Simulation summary

Ba2LaBiO6 in Fm-3m / r²SCAN shifted to the HSE06 gap / refractive index at long wavelengths 2.02 / electronic permittivity 4.07 / refractive index at 589 nm 2.07 / Abbe number 27 / onset of direct absorption at 1 per μm 4.52 eV / computed onset above band gap 0.71 eV
CaAg2(CO3)2 in R-3 / r²SCAN / electron density of states mass 0.65 m_e / effective density of conduction states at 300 K 1.3e+19 per cm³ / distance to the next conduction band 2.68 eV / hole mass 6.4 m_e / hole density of states mass 16 m_e / effective density of valence states at 300 K 1.6e+21 per cm³
LaAu3Sn2 in Immm / r²SCAN / energy of formation -0.54 eV per atom
MnIrTe4 in P2/m / r²SCAN+rVV10 / volume 25.4 Å³ per atom
C3H7FeN2O2S in P-1 / r²SCAN+rVV10 / hole mass (at 3° from a) 1.8 m_e / hole mass (at 13° from b) 23 m_e
Rb3CuTe2 in R-3c / r²SCAN with spin–orbit coupling / valence spin splitting 0.00 meV / valence spin splitting coefficient α 0.00 eV Å / conduction spin splitting 0.00 meV / conduction spin splitting coefficient α 0.00 eV Å
YSbSe in I4/mmm / r²SCAN+rVV10 / shear modulus 45.1 GPa / Young's modulus 113 GPa / Poisson ratio 0.25 / density 6.37 g/cm³ / hydrostatic bulk modulus 75.4 GPa / universal anisotropy index 0.61
C26H30N4S4 in P-1 / r²SCAN+rVV10 shifted to the HSE06 gap / refractive index at 589 nm (at 65° from a) 1.61 / refractive index at 589 nm (at 30° from b) 2.13 / refractive index at 589 nm (at 19° from c) 2.57